Simulation summary

Formula & Symmetry & System & Method & Remark & E_f [eV atom⁻¹] & experiment \\
\hline
Ga3AsP2 & P4mm, No. 99 & - & r²SCAN & doubtful: it includes the strain energy of another functional's geometry & 0.0 & - \\
Sn2S3Se & Cm & - & PET-OMAD-S+D3(BJ) (machine-learned potential) & - & -0.5 & - \\
BGaAlP3 & Imm2, No. 44 & - & PBE+D3 & doubtful: it includes the strain energy of another functional's geometry & -0.3 & - \\
ordered NaTa0.5Nb0.5O3 & R3, No. 146 & - & rSCAN & doubtful: it includes the strain energy of another functional's geometry & -2.8 & - \\
RbSn4P3O12 & F-43c, No. 219 & - & GGA-PBE & - & -2.0 & - \\
lutetium gallium oxide (LuGaO3) & R3c, No. 161 & - & GGA-PBEsol & - & -2.9 & - \\
ScBS3 & I-4m2, No. 119 & - & GGA-PBE & doubtful: it includes the strain energy of another functional's geometry & -1.0 & - \\
fluorite-type nickel disilicide & - & - & GGA-PBEsol & - & -0.4 & formation enthalpy = -94.2 kJ/mol (298 K) \\
ordered In0.25Ga0.75Se0.5S0.5 & P3m1, No. 156 & - & r2SCAN+D3(BJ) & doubtful: it includes the strain energy of another functional's geometry & -0.7 & - \\
titanium mononitride (TiN) & - & - & GGA-PBE & doubtful: it includes the strain energy of another functional's geometry & -1.7 & formation enthalpy = -80.5 kcal/mol (face-centred cubic) \\
Hg2AsI & R3m, No. 160 & - & LDA & - & -0.2 & - \\
TaNbN2 & C2 & - & GGA-PBEsol & - & -1.3 & - \\
HfTe3 & P21/m & sheet, 1 layer & PET-OMat-S (machine-learned potential) & doubtful: it includes the strain energy of another functional's geometry & -0.6 & - \\
tin zinc oxide (Sn3ZnO4) & Cmmm, No. 65 & - & r2SCAN+rVV10 & doubtful: it includes the strain energy of another functional's geometry & -1.0 & - \\
AuZr2 intermetallic & I4/mmm, No. 139 & - & GGA-PBE & doubtful: it includes the strain energy of another functional's geometry & -0.4 & - \\
AlGaPBr & - & sheet & SevenNet-l3i5 (machine-learned potential) & - & -0.4 & - \\